| Formula | Case | Functional | Remark | Result |
|---|---|---|---|---|
| InP (space group F-43m) doped with 6.1×10²⁰ cm⁻³ Y occupying 3.12% of the In sublattice | regular array of uncharged dopant atoms, r2SCAN+rVV10-optimized cell of the undoped host, spin-orbit effects omitted | HSE06 on r2SCAN geometries | not checked against measurements | Ω_cell × rms electron–dopant matrix element Mkk′ for k and k′ 0.93 Å⁻¹ apart at 0.90 eV from the band edge 88 eV Å³ |
| InAs (space group F-43m) doped with 2.8×10²⁰ cm⁻³ B occupying 1.56% of the In sublattice | regular array of uncharged dopant atoms, r2SCAN+rVV10-optimized cell of the undoped host, spin-orbit effects omitted | TASK on r2SCAN geometries | not checked against measurements | Ω_cell × rms electron–dopant matrix element Mkk′ for k and k′ 0.45 Å⁻¹ apart at 1.25 eV from the band edge 230 eV Å³ |
| In2O3 (Ia-3) with Se on 2.08% of the O sites (9.5×10²⁰ cm⁻³) | periodic array of neutral dopants, at the undoped r2SCAN lattice, no spin-orbit coupling | TASK on r2SCAN geometries | not checked against measurements | Ω_cell × rms electron–dopant matrix element Mkk′ for k and k′ 0.62 Å⁻¹ apart at 1.21 eV from the band edge 25 eV Å³ |
| 2H-CdSe (P6₃mc) doped with Br at 6.25% of the Se sites (1.1×10²¹ Br per cm³) | regular array of uncharged dopant atoms, r2SCAN+rVV10-optimized cell of the undoped host, spin-orbit effects omitted | LAK on r2SCAN geometries | not checked against measurements | Ω_cell × rms electron–dopant matrix element Mkk′ for k and k′ 0.45 Å⁻¹ apart at 0.98 eV from the band edge 52 eV Å³ |